First-principles data

When a neutral Cu interstitial in LuF3 in Pm-3m (32-atom cell) is calculated with r2SCAN0, the computed E_LUMO − E_HOMO is 2.584 eV, the total magnetization of the cell is 1 μ_B and the maximum local spin moment is 0.561 μ_B.
We ran HSE06 hybrid DFT on Be substituting for Ge in hexagonal-diamond Ge in P63/mmc (25% Be) and found that its computed E_LUMO − E_HOMO is 0.000 eV.
We ran r2SCAN meta-GGA on a substitutional Al impurity at the Si site in V2SiO5 in No. 141 (1 out of 4) and found that its computed E_LUMO − E_HOMO is 0.000 eV.
When a neutral P interstitial in Ga8P5Sb3 in R3 (32-atom cell) is calculated with HSE06 hybrid DFT, the computed E_LUMO − E_HOMO is 0.000 eV.
When a substitutional Zr impurity at the Sc site (site 1 of 3) in AlSc6N7 in No. 139 (with 16.7% zirconium) is calculated with HSE06 hybrid DFT, the computed E_LUMO − E_HOMO is 0.000 eV.
We ran r2SCAN meta-GGA on a substitutional Se impurity at the As site (site 2 of 3) in In6NAs5 in No. 8 (1 out of 15) and found that its computed E_LUMO − E_HOMO is 0.000 eV.
When a substitutional Bi impurity at the Te site (next to 4 Y) in Y2SrTe4 in No. 63 (1 out of 16) is calculated with DFT-LDA (remark: doubtful: the moment doesn't fit the electron count, so bands are partly filled on this k-mesh), the computed E_LUMO − E_HOMO is 0.000 eV.
We ran vdW-DF2 on Si substituting for N in P4N3Cl11 in R3 (1 in 6) and found that its computed E_LUMO − E_HOMO is 0.888 eV.
When Ge substituting for Bi (6-fold site) in pilsenite (Bi4Te3) in R-3m (1 in 16) is calculated with HSE06 hybrid DFT, the computed E_LUMO − E_HOMO is 0.000 eV.
When Bi substituting for Se in stannite Cu2HgSnSe4 in I-42m (1 in 16) is calculated with r2SCAN meta-GGA, the computed E_LUMO − E_HOMO is 0.000 eV.
We ran r2SCAN+rVV10 on a neutral Ga interstitial in BaGa in R-3m (28-atom cell) and found that its computed E_LUMO − E_HOMO is 0.000 eV.
When a substitutional P impurity at the Se site (4-fold site) in Cd3PbSe2Te2 in No. 8 (1 out of 8) is calculated with r2SCAN+rVV10, the computed E_LUMO − E_HOMO is 0.000 eV.
We ran HSE06 hybrid DFT on ordered In0.8Ga0.2As0.6Sb0.4 in No. 8 and found that its computed E_LUMO − E_HOMO is 0.039 eV.
We ran HSE06 hybrid DFT on a substitutional N impurity at the O site (site 1 of 4) in ordered Mg0.25Zn0.75O in No. 26 (with 12.5% nitrogen) and found that its computed E_LUMO − E_HOMO is 0.000 eV, its total magnetization of the cell is 1 μ_B and its maximum local spin moment is 0.596 μ_B.
We ran HSE06 hybrid DFT on a neutral Si monovacancy (site 4 of 6) in SnSi6Ge7 in No. 8 (42-atom supercell) and found that its computed E_LUMO − E_HOMO is 0.000 eV.
We ran DD-r2SCANH on Te substituting for Lu in M'-LuTaO4 in P2/c (1 in 4) (remark: doubtful: the k-mesh, or the interpolation on it, may be too coarse) and found that its computed E_LUMO − E_HOMO is 0.000 eV.